First-principles data

When the reaction O-In(acac)2* + H2O → O-In(OH)(acac)* + Hacac (co-reactant's ligand exchange; following O-H* + In(acac)3 → O-In(acac)2* + Hacac; the grafted In is bonded to one O and one OH of the surface) on hydroxylated rutile SnO2 (110) surface with terminal and bridging OH densities of 4.7 and 4.7 nm⁻² respectively (A = 1.29 nm² per surface cell) is calculated with RPBE//r2SCAN+rVV10 (remark: r2SCAN+rVV10 missed its lab check on barriers; a higher saddle may lie on the way; sensitive to the slab's thickness), the E_a from the adsorbed state is 0.74 eV and the relative energy of the transition state (zero = separated reactants) is 0.47 eV. When a free-standing (010) film of 10 cation layers cut from β (C2/m) Ga2O3 (indexed on a 12.2 × 3.0 × 5.8 Å cell, with 3 × (O added as a peroxide) on each face per 69 Å² cell) is calculated with r2SCAN+rVV10 (remark: not checked against measurements; rough), the energy of an S = 1 state with respect to the S = 0 state is 3.3 eV. When a defect pair of gallium substituting for hafnium and tantalum substituting for hafnium in HfZrO4 (HZO) (No. 7) (polar orthorhombic phase, Hf and Zr in alternate (001) planes, charge -1, spin 1/2, about C1 symmetry, nucleus: Zr with 7 O at 2.08 to 2.29 Å, 3.39 Å from the atom with the most spin) is calculated with HSE (remark: hardly checked against measurements for such a metal; the isotropic part lacks core polarization), the ⁹¹Zr anisotropic hyperfine coupling constant b (A∥ = a + 2b) is 0.62 MHz. We ran RPBE//rev-vdW-DF2 on Ru(dmbd)(CO)3(ads) → Ru(CH3C(CH)C(CH2)CH3)(CO)3(ads) + H(ads) on Ru(0001) bearing 3.8 CO per square nanometre (1.59 nm² cell, dmbd: 2,3-dimethylbutadiene) and found that its TS energy vs. gas-phase reactant is 0.33 eV. When Ti(OiPr)4 adsorbed on a free monolayer of WS2 (molecularly adsorbed at 0.72 per nm²) is calculated with ωB97M-V//r2SCAN+rVV10 (remark: not checked against measurements), the binding energy to the surface (negative if bound) is -1.22 eV. We ran HSE06-D3(BJ)//r2SCAN+rVV10 on the etch step *La + *OH + HBr(g) → *La-Br + H2O(g) (HBr turning OH into H2O; once the site has reacted with 1 HBr) on bare (0001) face of hexagonal-phase La2O3 (simulation cell of 1.20 nm²) (remark: not checked against measurements; other bonds change too) and found that its reaction energy from separated reactants to separated products at the most favorable site found is -0.97 eV. We ran r2SCAN+rVV10//rev-vdW-DF2 on adsorbed SiF4 on the mixed Ru/Si-terminated (110) surface of CsCl-type RuSi with a precoverage of 12.3 F atoms per nm² (in-plane cell area 0.97 nm²) (remark: the same calculation in rev-vdW-DF2 missed its lab check on clean surfaces; the surface itself rearranges; the layer rearranges into a lower form than its reference; an adsorbed state may be short-lived; the layer has a lower arrangement that the search missed; may include a further rebuilding of the surface) and found that its ΔE_ads (negative for stable adsorption) is -0.55 eV and its shift in adsorption energy vs. the clean surface (positive if weaker) is -0.28 eV. We ran r2SCAN on HSE06 geometries on selenium substituting for nitrogen in AlN (aluminum nitride) (charge 0, spin 1/2, about Cs symmetry, nucleus: Se with 4 Al at 2.28 to 2.36 Å, part of the defect, 2.36 Å from the atom with the most spin) (remark: the isotropic part lacks core polarization; in a test radical the isotropic part was over 25% off the all-electron value) and found that its isotropic ⁷⁷Se hyperfine coupling constant is -5.10 MHz and its axial part b of the ⁷⁷Se hyperfine interaction (A∥ = a_iso + 2b) is 0.26 MHz. When the band of the C-H stretch of CH3 bonded to N (mixed with the symmetric C-H stretch of CH3 bonded to Si; 2 modes per cell) at the reacting site after the step SiMe3(NMe2) → SiMe3* + NMe2* on Cu(111) with no preadsorbed species (in-plane cell area of 0.9 nm²) is calculated with r2SCAN+rVV10 (remark: the product may have lower forms), the mean bond distance of the stretching bonds is 1.101 Å and the longitudinal interatomic force constant (Cartesian IFC) of the bond is 27.4 eV/Å². We ran HSE on an As vacancy with added F near the interface of pseudomorphic In0.5Ga0.5As on InP(001) (0.8 Å into the In0.5Ga0.5As from interface 1) (remark: one site in one model; this method missed its lab check) and found that its isotropic HFCC (115In) of the atom with the largest spin population, charge state +1 is 1053.2 MHz. We ran r²SCAN on a Ga atom (bonded to 4 O; 3.73 Å from the defect) at interstitial H (charge -1; as a hydroxyl; nearest metals Zn at 2.5 Å, Ga at 2.5 Å, Ga at 2.5 Å, Ga at 2.6 Å and Ga at 2.8 Å) in amorphous Ga-Zn oxide (Ga:Zn = 5:1) (remark: such values missed their lab check; a learned potential made the glass; metals trap two of the electrons; includes a lasting rearrangement of the glass) and found that its C_Q(⁷¹Ga) is -20.9 MHz and its quadrupole asymmetry parameter η is 0.84. When the reactant complex of the gas-phase reaction HfCp2Cl2 + cyclo[OSiH2OSiH2OSiH2] → Hf(OSiH2OSiH2OSiH2(cyclo[CHCHCHCHCH]))CpCl2 (singlet; second reactant: a molecular model of a siloxane ring of three Si; surface modeled: silica) is calculated with PBE0-D3(BJ)//ωB97X-D3(BJ) (remark: not checked against measurements), the enthalpy at 298 K with respect to the infinitely separated reactants is -26.4 kJ/mol. We ran rev-vdW-DF2 on the reaction C2H2* → CHC* + H* on Al/Rh-terminated RhAl(110) precovered with 15.8 Al per nm² (1.01 nm² cell) (remark: this method missed its lab check on clean surfaces' barriers; the surface itself rearranges) and found that its activation energy from the adsorbed reactant is 1.69 eV, its TS energy vs. gas-phase reactant is -0.29 eV and its ΔΔE_TS (covered − clean, each vs. gas phase) is 0.60 eV. When the gas-phase reaction PtCl2(CO)2 + HBr → PtBrCl(CO)2 + HCl is calculated with r2SCAN-D4//ωB97X-D3(BJ) (remark: the same calculation in ωB97M-V missed its lab check on transition metals' reaction enthalpies), the ΔH_rxn at 298 K is -18.6 kJ/mol. We ran RPBE on rescaled r2SCAN geometries on a freestanding 0.78-nm-thick (111)-oriented thin film of OsAl (No. 221) (9-layer slab, Al-terminated on both sides) (remark: not checked against measurements) and found that its per-atom excess energy E_exc vs. bulk (0 K, extra atoms vs. Al metal) is 0.416 eV per atom and its excess energy per unit nominal surface area at 0 K with metallic aluminum as the reference for surplus atoms is 1.88 J m⁻². We ran RPBE + a Boltzmann size-effect model on LiIr3 (Imm2) (averaged over orientations, single crystal with fully diffuse surfaces) (remark: not checked against measurements; its bulk resistivity comes from a calculation that missed its lab check) and found that its film resistivity ρ at t = 5 nm, T = 295 K is 28.0 μΩ cm, its film resistivity ρ at t = 10 nm, T = 295 K is 23.3 μΩ cm, its film resistivity ρ at t = 20 nm, T = 295 K is 20.9 μΩ cm and its film resistivity ρ at t = 50 nm, T = 295 K is 19.6 μΩ cm.